DFT results

We ran DFT (r2SCAN) on PrAu2Si2 in I4/mmm and found that its (ρλ)_max (worst transport axis) is 17.6 ×10⁻¹⁶ Ω m².

When triclinic KAg₂IrBr₈ in #2 is calculated with r2SCAN+rVV10, the (ρλ)_max (worst transport axis) is 229 ×10⁻¹⁶ Ω m².

When orthorhombic Ta₄Rh₅Ga in #47 is calculated with DFT (r2SCAN), the (ρλ)_max (worst transport axis) is 27.6 ×10⁻¹⁶ Ω m².

We ran DFT (r2SCAN) on Sr3ZnIn3 in C2/m and found that its (ρλ)_max (worst transport axis) is 49.7 ×10⁻¹⁶ Ω m².

We ran DFT (r2SCAN) on tetragonal PdSn₄ in #125 and found that its (ρλ)_max (worst transport axis) is 15.6 ×10⁻¹⁶ Ω m².

When orthorhombic Sr₆Ag₅ in #71 is calculated with DFT (r2SCAN), the (ρλ)_max (worst transport axis) is 24.0 ×10⁻¹⁶ Ω m².

We ran DFT (r2SCAN) on CoRh4Pt in P4/mmm and found that its (ρλ)_max (worst transport axis) is 7.80 ×10⁻¹⁶ Ω m² and its degree of transport spin polarisation is -5 %.

We ran DFT (r2SCAN) on hexagonal YSc₁₁ in #191 and found that its (ρλ)_max (worst transport axis) is 78.4 ×10⁻¹⁶ Ω m² and its degree of transport spin polarisation is 0.0 %.

When tetragonal SrCoP in #129 is calculated with r2SCAN+rVV10, the (ρλ)_max (worst transport axis) is 49.0 ×10⁻¹⁶ Ω m² and the degree of transport spin polarisation is 39 %.

When rhombohedral BaIrCuZn in #160 is calculated with DFT (r2SCAN), the (ρλ)_max (worst transport axis) is 44.5 ×10⁻¹⁶ Ω m².

We ran DFT (r2SCAN) on tetragonal Ca₄YZn₅ in #123 and found that its (ρλ)_max (worst transport axis) is 15.9 ×10⁻¹⁶ Ω m².

We ran DFT (r2SCAN) on tetragonal Ca₂CuZn₇ in #115 and found that its (ρλ)_max (worst transport axis) is 14.3 ×10⁻¹⁶ Ω m².

When tetragonal Pd₅Zn₄In in #123 is calculated with DFT (r2SCAN), the (ρλ)_max (worst transport axis) is 14.6 ×10⁻¹⁶ Ω m².

We ran DFT (r2SCAN) on RuPt in R-3m and found that its (ρλ)_max (worst transport axis) is 14.5 ×10⁻¹⁶ Ω m².

We ran DFT (r2SCAN) on tetragonal Pd₁₅Bi₄Sb in #123 and found that its (ρλ)_max (worst transport axis) is 14.8 ×10⁻¹⁶ Ω m².

When GeNbS2 in P63/mmc is calculated with DFT (r2SCAN), the (ρλ)_max (worst transport axis) is 60.8 ×10⁻¹⁶ Ω m².

When tetragonal Rh₂TiSb in #139 is calculated with DFT (r2SCAN), the (ρλ)_max (worst transport axis) is 22.9 ×10⁻¹⁶ Ω m².

When Ba3AuIn in Fmmm is calculated with DFT (r2SCAN), the (ρλ)_max (worst transport axis) is 49.6 ×10⁻¹⁶ Ω m².

We ran DFT (r2SCAN) on MgPt6Ga8 in R-3 and found that its (ρλ)_max (worst transport axis) is 21.7 ×10⁻¹⁶ Ω m².

When tetragonal Fe₅NiRh₂ in #139 is calculated with DFT (r2SCAN), the (ρλ)_max (worst transport axis) is 14.6 ×10⁻¹⁶ Ω m² and the degree of transport spin polarisation is 73 %.

We ran DFT (r2SCAN) on orthorhombic LaSc₃ in #44 and found that its (ρλ)_max (worst transport axis) is 27.6 ×10⁻¹⁶ Ω m² and its degree of transport spin polarisation is 17 %.

When orthorhombic NaCrAsO in #51 is calculated with DFT (r2SCAN), the (ρλ)_max (worst transport axis) is 156 ×10⁻¹⁶ Ω m² and the degree of transport spin polarisation is 40 %.

When trigonal NbFe₈Al₃ in #156 is calculated with DFT (r2SCAN), the (ρλ)_max (worst transport axis) is 21.8 ×10⁻¹⁶ Ω m² and the degree of transport spin polarisation is 26 %.

When Zr5Ir6Zn in Immm is calculated with DFT (r2SCAN), the (ρλ)_max (worst transport axis) is 26.6 ×10⁻¹⁶ Ω m².

When hexagonal Y₃Mg₇Ru in #194 is calculated with DFT (r2SCAN), the (ρλ)_max (worst transport axis) is 26.9 ×10⁻¹⁶ Ω m².

When tetragonal Ba₄Se₃Cl in #139 is calculated with r2SCAN+rVV10, the (ρλ)_max (worst transport axis) is 45.5 ×10⁻¹⁶ Ω m².

We ran DFT (r2SCAN) on rhombohedral LaY₃Ni₈ in #160 and found that its (ρλ)_max (worst transport axis) is 28.8 ×10⁻¹⁶ Ω m².

We ran DFT (r2SCAN) on Ti3NbIn2 in P-3m1 and found that its (ρλ)_max (worst transport axis) is 20.9 ×10⁻¹⁶ Ω m².

We ran DFT (r2SCAN) on monoclinic Ti₂Ta₂Mo in #12 and found that its (ρλ)_max (worst transport axis) is 12.9 ×10⁻¹⁶ Ω m².

When tetragonal Nb₂RhSi₂ in #127 is calculated with DFT (r2SCAN), the (ρλ)_max (worst transport axis) is 19.9 ×10⁻¹⁶ Ω m².

When hexagonal V₃Pd₄ in #191 is calculated with DFT (r2SCAN), the (ρλ)_max (worst transport axis) is 11.5 ×10⁻¹⁶ Ω m².

When NaAg2Br4 in Imma is calculated with r2SCAN+rVV10, the (ρλ)_max (worst transport axis) is 62.8 ×10⁻¹⁶ Ω m².